Computed values

With r2SCAN+SOC, we obtain for the LaRuGe (100) surface [P4/nmm, no. 129] (thickness t = 8.6 Å) a density of states within about 0.2 eV of the Fermi energy of 0.560 states/eV per atom.
Calculations on the ZrTa₂SiC₄ (112̄0) surface [P3m1, no. 156] (thickness t = 5.0 Å) with r²SCAN yield a VBM depth below vacuum of 3.60 eV.
Calculations on the RhCoP (100) surface [P4/nmm, no. 129] (thickness t = 3.5 Å) with r2SCAN+SOC yield a magnetic moment per atom of 0.36 μ_B/atom.
In the lab, BiSI (Pnma) shows an optical gap of 1.58 eV (light polarised E perpendicular to c). With HSE06@PBE, we obtain for demicheleite-(I) (BiSI) a theoretical largest spacing between adjacent energy levels near the Fermi level of 2.495 eV and a theoretical E_LUMO − E_HOMO of 2.495 eV.
With HISS, we obtain for the (110) surface of La2YNi [Pnma] (8.6 Å film) (remark: doubtful: it includes the strain energy of another functional's geometry) a surface energy of 0.89 J m-2.
Calculations on the Au₃Ag₂In (112̄0) surface [P6̄m2, no. 187] (thickness t = 7.4 Å) with HSE12s yield a density of states within about 0.2 eV of the Fermi energy of 0.285 states/eV per atom.
With HSE, we obtain for the SiSn (100) surface [Pmna, no. 53] (slab thickness 6.3 Å, H-passivated) a VBM depth below vacuum of 5.03 eV.
Calculations on a sheet of Ta2Cr2O11 [R-3m] (1 layer) with LDA+U yield a VBM depth below vacuum of 8.49 eV.